Computed values

A 2D form of trigonal FeGa₂S₄ (2-layer slab) was studied in LDA (VWN), where its magnetic moment per atom equals 0.52 μB/atom.